Calculated properties

Tl-doped 4H-SiC (P6₃mc, 1.3×10²¹ cm⁻³, 2.78% of Si sites substituted), periodic array of neutral dopants, hexagonal site next to 4 C, undoped r2SCAN lattice, site symmetry 3m / r²SCAN (remark: not checked against measurements; another form is close in energy, and other methods may prefer it) / mean bond distance between the thallium atom and its first neighbours: 2.162 angstrom / distance from Tl to its closest neighboring atom: 2.144 angstrom / largest distance from Tl to a nearest neighbor: 2.168 angstrom / displacement of the Tl atom from its ideal lattice site: 0.03 angstrom / net magnetic moment per dopant: 0.78 μB / avg. NN bond length of the replaced host atom (undoped): 1.888 angstrom
Tl-doped 4H-SiC (P6₃mc, 1.3×10²¹ cm⁻³, 2.78% of C sites substituted), periodic array of neutral dopants, hexagonal site next to 4 Si, undoped r2SCAN lattice, site symmetry 3m / r²SCAN (remark: not checked against measurements; another form is close in energy, and other methods may prefer it) / mean bond distance between the thallium atom and its first neighbours: 2.287 angstrom / distance from Tl to its closest neighboring atom: 2.274 angstrom / largest distance from Tl to a nearest neighbor: 2.291 angstrom / displacement of the Tl atom from its ideal lattice site: 0.06 angstrom / net magnetic moment per dopant: 0.62 μB / avg. NN bond length of the replaced host atom (undoped): 1.886 angstrom